DFT-PBEsol predicts that S at the Σ3 (112)[1-10] symmetric tilt grain boundary in bcc Mo (one solute atom per 0.73 nm²) (remark: the same calculation in r2SCAN missed its lab check) has a segregation energy at the preferred site with respect to the substitutional position in bulk Mo (negative = exothermic) of -0.53 eV.
DFT-r2SCAN gives Si at the Mo(110)/TiN(001) coincidence interface (substituting for Mo 3.2 Å from the interface plane, one solute atom per 0.84 nm², matched at 12:10 surface cells, rotated by 26.2°, TiN strained by -1.9% and -4.1%) (remark: not checked against measurements; an idealized interface, with no sites tried inside the TiN) a ΔE_seg (bulk Mo substitutional reference, negative = exothermic segregation) of -0.38 eV.